First-principles data

With DFT-HSE06, we obtain for a substitutional Hf impurity at the vanadium site (Hf_V) in Nb-V-Al compound Nb₂V₃Al (R3̄m) (1-in-12 replacement) a substitution energy of 0.95 eV.
With DFT-r2SCAN, we obtain for a substitutional N impurity at the O site (N_O) (next to 1 Fe and 1 Mn) in strontium manganese iron oxide (Sr₃MnFeO₇) (I4mm) (1-in-28 replacement) a substitution energy of 4.58 eV.
Calculations on a substitutional Al impurity at the As site (Al_As) in a sheet of Co₂AsTe₂ (1-in-7 replacement) with DFT-PBEsol yield a substitution energy of 0.27 eV.
Calculations on a substitutional Ni impurity at the Pd site (Ni_Pd) in lanthanum palladium germanide (La₂PdGe₂) (C2/m) (1-in-6 replacement) with DFT-PBEsol yield a substitution energy of 0.72 eV.
With DFT-r2SCAN, we obtain for a substitutional In impurity at the Si site (In_Si) (site 2 of 5) in tin silicide (SnSi₅) (Cmc2₁) (1-in-30 replacement) a substitution energy of 0.74 eV.
With rMS-RPBEl, we obtain for a substitutional Al impurity at the Cu site (Al_Cu) in H₂CuSe₂O₆ (P2₁/c) (1-in-4 replacement) (remark: not the ground state; doubtful: it includes the strain energy of another functional's geometry) a substitution energy of -4.61 eV.
Calculations on a substitutional vanadium impurity at the W site in barium tungsten oxide (BaWO₄) (C2/c) (1-in-4 replacement) with DFT-PBEsol (remark: doubtful: it relaxed to a cell whose proportions differ from the given one's by over 8%) yield a substitution energy of 1.73 eV.
Calculations on a substitutional Pb impurity at the Ga site (Pb_Ga) in lithium indium gallium selenide (Li₂InGaSe₄) (I4̄) (1-in-5 replacement) with DFT-HSE06 yield a substitution energy of 1.79 eV.
With DFT-r2SCAN, we obtain for Pb substituting for Ga in Nb2GaC (R-3m) (1 in 7) a substitution energy of 1.01 eV.
With mBEEF, we obtain for a substitutional As impurity at the Si site (As_Si) in magnesium yttrium silicide (Mg₂YSi₂) (P2/m) (1-in-12 replacement) (remark: doubtful: it includes the strain energy of another functional's geometry) a substitution energy of -0.63 eV.
With optPBE-vdW, we obtain for Bi substituting for Se (site 2 of 3) in Cd2Zn4S3Se3 (Pmm2) (1 in 6) (remark: doubtful) a substitution energy of 2.59 eV.
Calculations on a substitutional Mn impurity at the Ir site (Mn_Ir) in Sr-Ca-La-Ir compound Sr₂CaLaIr (P4/mmm) (1-in-6 replacement) with vdW-DF-C09 (remark: doubtful: it includes the strain energy of another functional's geometry) yield a substitution energy of 3.05 eV.
With SevenNet-l3i5+D3(BJ) (machine-learned potential), we obtain for Bi substituting for P in chalcopyrite CdGeP2 (I-42d) (1 in 16) a substitution energy of 1.01 eV.
With rVV10, we obtain for a substitutional Se impurity at the Te site (Se_Te) (site 2 of 6) in BiSb₂GaTe₆ (P1) (1-in-18 replacement) (remark: doubtful: the cells may differ in a second way, such as a distortion that only some of them made, so their differences needn't come from the stated change) a substitution energy of -0.59 eV.
Calculations on Au substituting for Cu in Sc4AgCu (P4/mmm) (1 in 4) with GAM (remark: doubtful: it includes the strain energy of another functional's geometry) yield a substitution energy of -0.61 eV.
Calculations on a rubidium substitutional on potassium (site 1 of 2) in dipotassium diselenide (P-62m) (on 1 of 18 sublattice sites) with DFT-r2SCAN yield a substitution energy of 0.08 eV.
Calculations on substitutional Ti (Ti_Pd) in Pd (Fm3̄m) (1-in-27 replacement) with DFT-HSE06 yield a substitution energy of -4.29 eV.
Calculations on a substitutional Cd impurity at the Zn site (Cd_Zn) in La-Zn-In compound LaZnIn (P6₃mc) (1-in-8 replacement) with SevenNet-l3i5 (machine-learned potential) yield a substitution energy of 0.01 eV.
With DFT-HSE06, we obtain for a substitutional Cl impurity at the S site (Cl_S) (site 5 of 6) in mercury zinc sulfide (HgZn₅S₆) (P3m1) (1-in-24 replacement) (remark: doubtful: it includes the strain energy of another functional's geometry) a substitution energy of 1.43 eV.
With mBEEF, we obtain for a substitutional P impurity at the Si site (P_Si) (site 4 of 8) in SnGeSi₄ (Pm) (1-in-16 replacement) (remark: doubtful: it includes the strain energy of another functional's geometry) a substitution energy of 0.56 eV.
With BEEF-vdW, we obtain for a substitutional P impurity at the O site (P_O) (4-fold site) in perovskite YGaO₃ (Pnma) (1-in-24 replacement) (remark: doubtful: it includes the strain energy of another functional's geometry) a substitution energy of 7.35 eV.
Calculations on a substitutional Pb impurity at the Sc site (Pb_Sc) in yttrium scandium gallium nitride (Y₂Sc₂GaN₅) (R3̄m) (1-in-6 replacement) with DFT-HSE06 (remark: doubtful: it includes the strain energy of another functional's geometry) yield a substitution energy of 7.42 eV.
With DFT-PBEsol, we obtain for a substitutional P impurity at the B site (P_B) in niobium ruthenium boride (Nb₃Ru₅B₂) (P4/mbm) (1-in-8 replacement) (remark: doubtful) a substitution energy of 0.56 eV.
Calculations on a substitutional P impurity at the S site (P_S) (site 1 of 2) in Zn₂STe (R3m) (1-in-8 replacement) with DFT-HSE06 (remark: doubtful: it includes the strain energy of another functional's geometry) yield a substitution energy of 1.97 eV.